Task: estimate the DFT-PBEsol result for SrIrCo (space group Imma).
Answer: bulk modulus B 119 GPa

Q: What does MACE-MPA-0 (machine-learned potential) give for La1 Pt1 Sn1 (space group No. 216)?
A: The bulk modulus B is 75 GPa.